Task: estimate the r2SCAN+rVV10//rev-vdW-DF2 result for the reaction Ru(PhEt)(chd)* → Ru(cyclo[C(CHCH3)CHCHCHCHCH])(chd)* + H* on Ru(0001) precovered with 5.0 H per nm² (1.59 nm² cell, PhEt: ethylbenzene, chd: 1,3-cyclohexadiene) (remark: the same calculation in rev-vdW-DF2 missed its lab check on clean surfaces' barriers; the search may have missed a lower arrangement of the layer; any barrier to entering the layer is left out).
Answer: energy of the transition state relative to the gas-phase reactant -1.98 eV

Q: What does RPBE//rev-vdW-DF2 give for the reaction Mo((CH3)3CN)2(N(CH3)2)2* → Mo((CH3)3CN)2(N(CH3)2)* + N(CH3)2* on Mo(110) precovered with 9.1 NH per nm² (1.75 nm² cell) (remark: the layer rearranges into a higher form than its reference, and a lower one may exist)?
A: The energy of the transition state relative to the gas-phase reactant is 4.49 eV.

Q: What does rev-vdW-DF2 give for the formation of 2 NH2* from N2H4* on Rh(111) with acac preadsorbed at an areal density of 1.9 nm⁻² (1.57 nm² cell, acac: acetylacetonate) (remark: this method missed its lab check on clean surfaces' barriers; any barrier to entering the layer is left out)?
A: The energy of the transition state relative to the gas-phase reactant is -1.33 eV.